{"compound": "H|Si1Ge1|Cl at −2.8% strain with 12×10¹² electrons per cm²", "method": "Our DFT code (LDA, charged gate)", "Stark shift of the gap [meV]": -68, "capacitance-equivalent thickness [nm]": 1.63}
{"compound": "1.5% tensile-strained F/Si3/methyl film doped with 1.7×10¹³ holes/cm²", "method": "Our DFT code (LDA, charged gate)", "Stark shift of the gap [meV]": 19, "gate voltage [V]": -3.56, "capacitance-equivalent thickness [nm]": 1.77}
{"compound": "1.5% compressively strained Br/Ge3/CN film with a sheet electron concentration of 1.9×10¹³ cm⁻²", "method": "r2SCAN", "Stark shift of the gap [meV]": 13, "capacitance-equivalent thickness [nm]": 1.42}
{"compound": "1% compressively strained H–Si4–H film with a sheet electron concentration of 1.5 × 10¹³ cm⁻²", "method": "VASP (PBE, rigid bands)", "Stark shift of the gap [meV]": -28}
{"compound": "Br/Si3Ge1/Br stack carrying 6E12 electrons/cm²", "method": "Our DFT code (LDA, rigid bands)", "Stark shift of the gap [meV]": -133}
{"compound": "H|Ge1Si2|H at −1% strain with 15×10¹² electrons per cm²", "method": "Our DFT code (LDA, rigid bands)", "Stark shift of the gap [meV]": 75}
{"compound": "H/Si3/H stack (1.7e13 holes/cm², +3% strain)", "method": "VASP (PBE, rigid bands)", "Stark shift of the gap [meV]": -14, "gate voltage [V]": -1.77, "capacitance-equivalent thickness [nm]": 1.75}
{"compound": "Br|Ge4Si2|Br at −1.5% strain with 12×10¹² electrons per cm²", "method": "Our DFT code (LDA, rigid bands)", "Stark shift of the gap [meV]": 192, "capacitance-equivalent thickness [nm]": 1.55}